## wurtzite aluminum nitride (P63mc), B_Al-Sc_Al complex, defect charge +1, Cs point symmetry
PBEsol at r2SCAN's lattice results
mean distance from B to 3 N neighbours (for the defect's B): 1.513 Å